Simulation summary

Within harmonic transition-state theory on r²SCAN+rVV10//rev-vdW-DF2, the reaction Sc(N(CH3)2)3* → Sc(N(CH3)2)2* + N(CH3)2* on Al/Sc-terminated Al3Sc(111) precovered with 5.4 C2H5 per nm² (surface cell area 2.03 nm²) (remark: the same calculation in rev-vdW-DF2 missed its lab check on clean surfaces' barriers; the layer rearranges into a higher form than its reference, and a lower one may exist; may be too fast, as any rise to the separated fragments isn't counted) is found to have a log10 of the forward rate constant in s⁻¹ at 200 °C of -11.2, a log10 of the forward rate constant in s⁻¹ at 300 °C of -7.5, a log10 of the forward rate constant in s⁻¹ at 400 °C of -4.9 and a log10 γ (reaction probability per gas-phase collision with the surface, no blocking by the layer, 300 °C) of -16.5.
Within rev-vdW-DF2//r²SCAN+rVV10, SiH2Cl2 on GaN(0001) with F:top-Ga = 3:4 (adsorbed as the whole molecule, 0.95 per square nanometre) (remark: not checked against measurements; the slab has an unscreened polarization field; at best metastable, as a reacted form is lower in r2SCAN+rVV10; a bond of the surface opens) is found to have an E_slab+ads − E_slab − E_ads,free of -1.05 eV.
Within HSE06 hybrid DFT, C on N's site next to Mg on Al's site in wurtzite AlN (P63mc) (charge 0, spin 1, about Cs symmetry, nucleus: Mg with 3 N at 1.99 Å and 1 C at 2.24 Å, part of the defect, 2.24 Å from the atom with the most spin) (remark: the ground state is unsure; the isotropic part lacks core polarization) is found to have a ²⁵Mg HFC principal component Aii (smallest in magnitude) of 1.64 MHz, a ²⁵Mg HFC principal component Aii (middle in magnitude) of 1.65 MHz and a ²⁵Mg principal hyperfine coupling constant of largest magnitude of -2.92 MHz.
Within rev-vdW-DF2, a 3-atom Mg nanocluster on the clean (10-10) face of wurtzite-type ZnO (best structure from the search, no reaction with the substrate) (remark: the same calculation in r2SCAN+rVV10 missed its lab check; a larger cell may hold a lower, longer shape; rests on an intact structure that is metastable against reacting with the surface) is found to have an energy gain per atom on clustering of isolated adatoms (positive if clustering is favourable) of -0.20 eV, a detachment energy of one atom to an isolated adatom of -0.62 eV, a formation energy per atom with respect to bulk metal of -0.39 eV and an Eb/n relative to isolated gas-phase atoms (positive = bound) of 1.76 eV.
Within r2SCAN meta-GGA, V substituting for Si at an undissociated 60° dislocation in elemental silicon (No. 227) (Burgers vector 1/2⟨110⟩, line along ⟨110⟩, glide plane (111), core structure: glide set, with a 5/7 ring and its core atoms paired along the line, one defect per 15.4 Å of line) is found to have a nearest-neighbor distance of V at the dislocation core, charge state 0 of 2.40 Å, a net atomic charge of V at the dislocation core from Löwdin population analysis, charge state 0 of 0.59 e, a local magnetic moment of V at the dislocation core, charge state 0 (Hirshfeld partitioning) of 1.06 μB, a distance r from the core center, most stable site, charge state 0 of 1.6 Å and an excess Voronoi volume, in the undecorated dislocation core, of the lowest-energy site for defect charge 0 of 2.6 %.
The C_{O}–Ga_{Hf} complex in hafnium zirconate (No. 7) (polar orthorhombic phase, Hf and Zr in alternate (001) planes, charge 0, spin 1/2, on the O site with 2 Hf and 1 Zr at a mean 2.11 Å, about C1 symmetry, nucleus: Zr with 7 O at 2.08 to 2.24 Å, 3.1 Å from the atom with the most spin) was studied in DD-PBE0 on HSE06 geometries (remark: this charge is never the stable one; the isotropic part lacks core polarization), where its b(⁹¹Zr) (axial hf coupling, A∥ = a + 2b) equals -1.81 MHz.
Within ωB97X-D3(BJ), the product complex of the vapor-phase ligand redistribution HfH3F + SiH4 → HfH4 + SiH3F (S = 0) is found to have a bond order (Mayer) of the additional H···Si bonding interaction between the reactants of 0.46 and a Σq_Hirshfeld (atoms of reactant 1) of -0.07 e.
interstitial N at a Σ11 (113)[1-10] symmetric tilt grain boundary in C1-structured NiSi2 (solute coverage of one atom per 0.72 nm²) was studied in r2SCAN meta-GGA (remark: not checked against measurements; may depend strongly on the coverage; the cut leaves faces that lie above the crystal's plain ones), where its Rice-Wang ΔW_sep per solute, most favorable free-surface site on either side of the fracture (< 0 embrittling) equals -0.54 eV and its change in ideal work of separation per area, solute in its most stable free-surface site on either side equals -0.12 J/m^2.
S guest atoms at the symmetric (10-13)[1-210] tilt boundary of hcp Ru (substitutional at Ru site, 4.5 solute atoms/nm²) was studied in r2SCAN meta-GGA, where its d_min(S-Ru) equals 2.33 Å, its minimum S-S distance equals 2.70 Å, its QTAIM (Bader) atomic charge of the S solute equals -0.50 e and its expansion normal to the boundary relative to the clean boundary equals -0.12 Å.
Nb on Ga's site in zinc-blende GaP (F-43m) (charge +1, spin 1/2, about D2d symmetry, nucleus: P with 3 Ga at 2.39 to 2.41 Å and 1 Nb at 2.42 Å, 2.42 Å from the atom with the most spin, mean of 4 alike) was studied in DD-PBE0 on HSE06 geometries (remark: the isotropic part lacks core polarization), where its isotropic ³¹P hyperfine coupling constant equals -44.3 MHz and its anisotropic part of the ³¹P hyperfine tensor, (A∥ − a_iso)/2 equals -3.04 MHz.
Al substituting for Si at the coincidence interface of Si-terminated NiSi2(111) with Ti-terminated TiN(111) (one solute atom per 0.88 nm², matched at 7:12 surface cells, rotated by 10.9°, TiN strained by -2.8% and -2.8%) was studied in r2SCAN meta-GGA (remark: not checked against measurements; an idealized interface, with no sites tried inside the TiN), where its segregation energy at the most stable site, relative to a substitutional site in bulk NiSi2 (negative = favorable segregation) equals 0.24 eV.
Within r²SCAN ΔSCF, a Ti atom (bonded to 3 N at 2.00 to 2.14 Å and 3 O at 2.03 to 2.17 Å; bonded to the added O; in the electrode's outer plane) at interstitial O (0.9 Å outside the electrode's outer plane) in a stack of metal-insulator-metal stack of monoclinic (001) HfO2 with (111) TiN electrodes (remark: atoms' shifts narrowly missed their lab check; one small model of the interface) is found to have a Ti 2p3/2 core-electron binding energy (CEBE) from the Fermi level, with one-line calibration to experiment of 455.02 eV and a Ti 2p BE shift vs. the mean BE inside the defect-free electrode of -0.19 eV.
An O atom (bonded to 1 In and 2 Ga; 2.85 Å from the defect) (the lower in coupling of 2 such) at an O vacancy holding two H (charge +2; as one H on metal and a hydroxyl; the missing O was bonded to 3 Ga; nearest metals Ga at 2.0 Å, Ga at 2.1 Å, Ga at 2.3 Å, Ga at 2.8 Å and Ga at 3.1 Å) in a-In-Ga-O (cation ratio In:Ga = 1:2) was studied in HSE06 on r²SCAN geometries (remark: such values missed their lab check; a learned potential made the glass), where its nuclear quadrupole coupling constant C_Q of ¹⁷O equals 4.98 MHz.
The etch step H2O2(g) → H2O (near the surface, with no covalent bond to it) + O (on a further C and a further H), with the surface's C-H parted (the first reaction of H2O2 near the C-C back bond of (*C)2(*CH)CH) on diamond(100)-(2×1), with one H on each dimer atom (1.01 nm² cell) was studied in transition-state theory on rev-vdW-DF2//r²SCAN+rVV10 (remark: r2SCAN+rVV10 missed its lab check on barriers; another bond may react more easily; its electronic state is in doubt), where its log10 of the pseudo-first-order rate constant in s⁻¹ per free site, from the gas at 1 Torr and 25 °C equals -16.1, its log10 of the pseudo-first-order rate constant in s⁻¹ per free site, from the gas at 1 Torr and 250 °C equals -8.0, its log10 of the pseudo-first-order rate constant in s⁻¹ per free site, from the gas at 1 Torr and 600 °C equals -3.3, its lg(k/s⁻¹) at 25 °C, reactant already adsorbed equals -8.9 and its lg(k/s⁻¹) at 250 °C, reactant already adsorbed equals 0.0.
Within rev-vdW-DF2, inward diffusion of C at the Al-terminated Al3Ti(110) surface (1.4 C atoms/nm², from its most stable site on the surface to that up to 2.15 Å deep) (remark: not checked against measurements) is found to have an overall energy barrier without zero-point correction of 0.45 eV and a zero-point vibrational energy (ZPVE) correction to the barrier height of -0.02 eV.
The reaction CH3* + H* → CH4(g) (recombinative desorption) at two top atoms that face each other across a trough (Ga-CH3 and As-H) on otherwise unpassivated GaAs(110) surface (1.35 nm² surface cell) was studied in r²SCAN+rVV10, where its zero-point correction to the activation barrier equals -0.07 eV and its zero-point correction to ΔE_rxn, to the separated products equals 0.04 eV.
Within RPBE + transition-state theory with a kT/h prefactor, an O vacancy near the interface of SiO2 on Si0.5Ge0.5(001) strained to Si (0.9 Å into the Si0.5Ge0.5 from interface 1, total charge 0, reaction: among the atoms of Si-Si + NH3, a step that breaks N-H and forms Si-H) (remark: one path at one site in one model; a more direct path may be much lower; not checked against measurements) is found to have a log10 of the ZPE-corrected forward rate constant in s⁻¹ at 125 °C of 7.4, a log10 of the ZPE-corrected forward rate constant in s⁻¹ at 400 °C of 9.9, a zero-point-corrected log10 of the reverse reaction rate in s⁻¹ at 125 °C of 4.5 and a zero-point-corrected log10 of the reverse reaction rate in s⁻¹ at 400 °C of 8.2.
Within PBEsol on r²SCAN geometries, a Zr_{Au} center in gold dialuminide (No. 225) (element-rich limits at μi = μi(pure element) or where a vacancy formation energy reaches zero, other compounds neglected) (remark: not checked against measurements) is found to have a dissolution energy of Zr from bulk Zr (Au-rich) of 3.48 eV and a dissolution energy of Zr from bulk Zr (Al-rich) of 2.12 eV.
A gain peak (mostly the Si-H stretch of SiH bonded to two C and Si) in the infrared difference spectrum (after less before, reacting groups only, field normal to the surface, 20 cm-1 line width) of the step CH3(g) + H* → CH4(g) (at a surface Si atom) on H-covered 3C-SiC(001)-2×1 (cell area 1.5 nm²) was studied in r²SCAN+rVV10 (remark: not checked against measurements; the product may have lower forms), where its IR band strength gained per cell, quoted for a single line with the same peak height equals 12 km/mol.
Within HSE06 on r²SCAN geometries, an In atom (bonded to 6 O at 2.06 to 2.45 Å) in a-In-Zn-O (cation ratio In:Zn = 5:1) (pristine structure from quench run 5) (remark: such values missed their lab check, which had only other elements; a learned potential made the glass) is found to have a ¹¹⁵In quadrupolar coupling constant C_Q of 329 MHz.
Within PBEsol ΔSCF on r²SCAN geometries, an added O atom (bonded to 6 Ti at 2.16 to 2.21 Å; 4.2 Å into the electrode from the electrode's outer plane) at O on N's site (4.2 Å into the electrode from the electrode's outer plane) in a stack of amorphous Al2O3 between TiN(001) electrodes (remark: atoms' shifts narrowly missed their lab check; one small model of the interface; the stack has a lower, rebuilt form) is found to have an O 1s core-electron binding energy (CEBE) from the Fermi level, with one-line calibration to experiment of 531.51 eV.
The reaction (O)2Zr(NMe2)2* + H2O → (O)2Zr(NMe2)(OH)* + HNMe2 (co-reactant's ligand exchange; following O-H* + Zr(NMe2)4 → O-Zr(NMe2)3* + HNMe2 and then O-H* + O-Zr(NMe2)3* → (O)2Zr(NMe2)2* + HNMe2; the grafted Zr is bonded to two O and one OH of the surface) on amorphous SiO2 with 4.1 OH per nm² (1.45 nm² cell) was studied in transition-state theory on RPBE//r²SCAN+rVV10 (remark: r2SCAN+rVV10 missed its lab check on barriers; a barrierless path may exist; one patch of a glass that a learned potential made), where its log_10 r for barrier crossing from the gas phase (r in s⁻¹ per unoccupied site, p = 1 Torr, T = 300 °C) equals -1.4, its log_10 r for barrier crossing from the gas phase (r in s⁻¹ per unoccupied site, p = 1 Torr, T = 400 °C) equals -0.8, its lg(k/s⁻¹) for passage over the barrier from the adsorbed state at 100 °C equals 2.7, its lg(k/s⁻¹) for passage over the barrier from the adsorbed state at 200 °C equals 4.8, its lg(k/s⁻¹) for passage over the barrier from the adsorbed state at 300 °C equals 6.2 and its lg(k/s⁻¹) for passage over the barrier from the adsorbed state at 400 °C equals 7.2.
Within transition-state theory on r²SCAN+rVV10, a Cr monomer at a close-packed step on Au(100) (remark: this method missed its lab check on barriers; the prefactor is assumed, and may be tenfold off) is found to have a step-down rate per path via exchange with a step-edge atom at 25 °C of 3.3e+06 s⁻¹, a step-down rate per path via exchange with a step-edge atom at 100 °C of 5.5e+07 s⁻¹, a step-down rate per path via exchange with a step-edge atom at 250 °C of 1.4e+09 s⁻¹ and a step-down rate per path via exchange with a step-edge atom at 400 °C of 8.2e+09 s⁻¹.
A Bi_{S} center in CdI2-type hafnium(IV) sulfide was studied in HSE06 hybrid DFT (remark: spin-orbit coupling matters here, and is left out; a charge may not be stable; not checked against measurements), where its charge-state transition level (4+/3+) referenced to the VBM equals 0.49 eV, its charge-state transition level (4+/3+) under the CBM equals 1.38 eV, its charge-state transition level (+/0) referenced to the VBM equals 1.26 eV, its donor ionization energy (+/0) equals 0.61 eV, its acceptor ionization energy (0/-) equals 1.35 eV and its charge-state transition level (0/-) under the CBM equals 0.51 eV.